Formula	Space group	Functional	Remark	Magnetic moment [μ_B/atom]
Ta3Mn8Al5	I4/mmm	DFT (r2SCAN)	-	1.33
TiCa₂F₆	P3̄m1	DFT (r2SCAN)	-	0.22
CrF3	Fd-3m	DFT (r2SCAN)	-	0.00
CsClO₄	R3m	hybrid DFT (HSE06)	-	0.00
SnAg₂Te₃	Cc	DFT (r2SCAN)	-	0.00
CrTmTeO₆	P3̄1c	r2SCAN+rVV10	4f moments left out	0.00
Mg₂LiNaF₆	R3	DFT (r2SCAN)	-	0.00
Tl2CoI4	P21	r2SCAN+U	-	0.00
Sr3Ag2Zn4Ga6	I4/mmm	DFT (r2SCAN)	-	0.00
Al₂Au₂Cs	I4/mmm	DFT-PBE	-	0.00
ScLiS₂	P4/mmm	DFT (r2SCAN)	-	0.00
CoVTa₂	Amm2	DFT (r2SCAN)	the magnetic order is undecided	0.00
Sr4TiRu3O12	P21/c	DFT (r2SCAN)	-	0.30
MoCaBa₂O₆	Fm3̄m	DFT-PBE	-	0.00
ThIrI	P-3m1	r2SCAN+rVV10	-	0.00
K₂RbBr₃	I4/m	r2SCAN+rVV10	-	0.00
Pt₇Nd₃Sb₄	C2/m	DFT (r2SCAN)	4f moments left out	0.00
Be₄MoNbC₄	P6₃/mmc	DFT (r2SCAN)	-	0.00
MnGd₂Te₄	Fd3̄m	DFT (r2SCAN)	-	2.71
VNi₂Se₄	C2/m	r2SCAN+rVV10	-	0.00
Al₈Cu₃Pd₆La₂	R3̄m	DFT-PBE	-	0.00
LiFeO2	P-421m	r2SCAN+U	-	0.00
RhAuRb₂Br₆	Fm3̄m	r2SCAN+rVV10	-	0.00
Cd2TaO3(BO3)	Cmcm	DFT (r2SCAN)	-	0.00